Simulation summary

[r²SCAN] zinc-blende CdTe (space group F-43m), vacancy of Cd, charge -2: ⟨q_Bader⟩ over 4 Te atoms at 2.6 Å from the defect centre = -0.52 e, ⟨q_Bader⟩ over 12 Cd atoms at 4.5 Å from the defect centre = 0.58 e